First-principles data

Calculations on the reaction Ru(CH2CHCHCH2)* → Ru(CH2CHCHCH)* + H* on Ru(0001) with harmonic transition-state theory on RPBE//rev-vdW-DF2 yield a log10 of the forward rate constant in s⁻¹ (200 °C) of 8.9, a log10 of the forward rate constant in s⁻¹ (300 °C) of 9.6, a log10 of the forward rate constant in s⁻¹ (400 °C) of 10.1 and a log10 of the backward rate constant in s⁻¹ (300 °C, per site at unit coverages) of 7.6.
Calculations on SiFN(CH₃)₂(ads) → SiN(CH₃)₂(ads) + F(ads) on CoSi(100) with mixed Co/Si termination with harmonic transition-state theory on r2SCAN+rVV10//rev-vdW-DF2 (remark: the same calculation in rev-vdW-DF2 missed its lab check on barriers; the slab's lower magnetic state isn't used) yield a log10 of the forward rate constant in s⁻¹ (200 °C) of 3.7, a log10 of the forward rate constant in s⁻¹ (300 °C) of 5.3, a log10 of the forward rate constant in s⁻¹ (400 °C) of 6.4 and a log10 of the backward rate constant in s⁻¹ (300 °C, per site at unit coverages) of 11.7.
With harmonic transition-state theory on RPBE//rev-vdW-DF2, we obtain for Al(C₂H₅)₂I* → Al(C₂H₅)₂* + I* on the Al-terminated θ-CuAl₂(001) surface a log10 of the forward rate constant in s⁻¹ (200 °C) of 9.7, a log10 of the forward rate constant in s⁻¹ (300 °C) of 10.3, a log10 of the forward rate constant in s⁻¹ (400 °C) of 10.7, a log10 of the backward rate constant in s⁻¹ (300 °C, per site at unit coverages) of 13.1 and a log10 of the reaction probability per collision from the gas (300 °C) of -2.9.
Calculations on the surface reaction COOH* → CO₂* + H* on the Si-terminated PtSi(011) surface (axes b < a < c) with harmonic transition-state theory on RPBE//rev-vdW-DF2 yield a log10 of the forward rate constant in s⁻¹ (200 °C) of 2.0, a log10 of the forward rate constant in s⁻¹ (300 °C) of 3.6, a log10 of the forward rate constant in s⁻¹ (400 °C) of 4.8 and a log10 of the backward rate constant in s⁻¹ (300 °C, per site at unit coverages) of -0.8.
Calculations on the dehydrogenation of H₂O₂* to OOH* by adsorbed N,N'-dimethylacetamidinate to form the adsorbed amidine on Ir(111) (HMe-amd: N,N'-dimethylacetamidine, Me-amd: N,N'-dimethylacetamidinate) with harmonic transition-state theory on RPBE//rev-vdW-DF2 yield a log10 of the forward rate constant in s⁻¹ (200 °C, per site at unit coverages) of 6.6, a log10 of the forward rate constant in s⁻¹ (300 °C, per site at unit coverages) of 7.5 and a log10 of the forward rate constant in s⁻¹ (400 °C, per site at unit coverages) of 8.1.
With harmonic transition-state theory on optB88-vdW//rev-vdW-DF2, we obtain for the reaction CH2C(CH2)NH* → CH2C(CH2)N* + H* on Ni-terminated δ-Ni2Si(100) (axes b < a < c) (remark: the same calculation in rev-vdW-DF2 missed its lab check on barriers) a log10 of the forward rate constant in s⁻¹ (200 °C) of 2.4, a log10 of the forward rate constant in s⁻¹ (300 °C) of 4.3, a log10 of the forward rate constant in s⁻¹ (400 °C) of 5.6 and a log10 of the backward rate constant in s⁻¹ (300 °C, per site at unit coverages) of 5.1.
Calculations on the reaction CH2C(O)O* → CHC(O)O* + H* on Mo(321) with harmonic transition-state theory on r2SCAN+rVV10//rev-vdW-DF2 (remark: the same calculation in rev-vdW-DF2 missed its lab check on barriers) yield a log10 of the forward rate constant in s⁻¹ (200 °C) of 7.8, a log10 of the forward rate constant in s⁻¹ (300 °C) of 8.7, a log10 of the forward rate constant in s⁻¹ (400 °C) of 9.4 and a log10 of the backward rate constant in s⁻¹ (300 °C, per site at unit coverages) of 3.4.
With harmonic transition-state theory on optB88-vdW//rev-vdW-DF2, we obtain for the reaction Ta(N(CH3)2)3(NH3)* → Ta(N(CH3)2)3* + NH3* on N-terminated ε-TaN(10-11) (remark: the same calculation in rev-vdW-DF2 missed its lab check on barriers) a log10 of the forward rate constant in s⁻¹ (200 °C) of 8.1, a log10 of the forward rate constant in s⁻¹ (300 °C) of 9.1, a log10 of the forward rate constant in s⁻¹ (400 °C) of 9.9 and a log10 of the backward rate constant in s⁻¹ (300 °C, per site at unit coverages) of -1.9.